r2SCAN predicts that Pd hopping between interstitial positions in β-Si3N4 in P6_3/m (path: the lowest for long-range travel along one line, charge 0) (remark: not checked against measurements) has a diffusion barrier at -1.5% volume change under isotropic (hydrostatic) strain of 0.276 eV, a diffusion barrier at +1.5% volume change under isotropic (hydrostatic) strain of 0.269 eV, a diffusion barrier at -2% equibiaxial strain in the (001) plane of 0.322 eV, a diffusion barrier at +2% equibiaxial strain in the (001) plane of 0.227 eV, an activation energy for migration with uniaxial stress along [100] giving -1% strain of 0.278 eV and an activation energy for migration with uniaxial stress along [100] giving +1% strain of 0.265 eV.

r2SCAN + Landauer transport predicts that the Os-enriched APB on (1 0 0) with fault vector 1/2[1 -1 1] in CsCl-type OsAl (remark: this method missed its lab check on pure metals' clean boundaries) has an area-specific resistance of 4.29 fΩ m², an average electron reflection coefficient of 84.4 % and a Landauer conductance per unit area of 0.1966 ×10¹⁵ S/m².

LAK on r2SCAN geometries predicts that an In atom (bonded to 5 O; 3.80 Å from the defect) at an O vacancy (charge 0; the missing O was bonded to 2 In, 1 Ga and 1 Zn; nearest metals Ga at 1.6 Å, Zn at 1.7 Å, In at 2.5 Å, In at 3.2 Å and Ga at 3.8 Å) in amorphous InGaZnO4 of low density (5.24 g/cm³) (remark: such values missed their lab check, which had only other elements; a learned potential made the glass) has a ¹¹⁵In C_Q of 216 MHz.

r2SCAN predicts that near-interfacial V_O in a stack of nitrided SiO2 on the polar basal planes of 4H-SiC (1.5 Å inside amorphous SiO2 from interface 2 between nitrided SiO2 and the (000-1) C face of 4H-SiC, 2-fold Si-coordinated site) (remark: one site in one model; a metastable level in HSE06; the same calculation in HSE06 missed its lab check) has an Et − Ev (+2/+1), 4H-SiC of 0.25 eV and an Et − Ev (+1/0), 4H-SiC of 0.18 eV.